| formula | system | method | remark | result |
|---|---|---|---|---|
| one N2 molecule on free-standing monolayer h-BN with a ten-atom hole (two fused rings) whose 8 rim atoms each carry one H | the relaxed defect's two sides differ, and one is called the upper | r2SCAN+rVV10 | r2SCAN+rVV10 missed its lab check on the few such cases measured | energy at the top of the permeation barrier, measured from the gas-phase level 0.197 eV; adsorption energy (in its physisorption well on the upper side, negative if bound) -0.116 eV; adsorption energy (in its physisorption well on the way out below, negative if bound) -0.119 eV; barrier to pass through the sheet from its physisorption well on the upper side 0.31 eV |
| one molecule of H2 on a freestanding graphene monolayer missing one six-membered ring, with one hydrogen atom on each of the 6 pore-edge atoms | - | RPBE-D3(0) on r2SCAN+rVV10 geometries | r2SCAN+rVV10 missed its lab check on the few such cases measured; partly strain, at r2SCAN+rVV10's lattice constant | energy at the top of the permeation barrier, measured from the gas-phase level 0.54 eV; diffusion barrier through the sheet, starting from the physisorption site 0.63 eV |